Computed values

Crystal, Symmetry, Theory, Calculated VBM–CBM gap [eV]
Gd₂SBr₂, "R3̄m, rhombohedral", HSE06, 0.00